DFT results

intermetallic AuAg (P4/nmm) by HSEsol (remark: doubtful: it includes the strain energy of another functional's geometry) → energy relative to the P21/m phase 43.54 meV atom⁻¹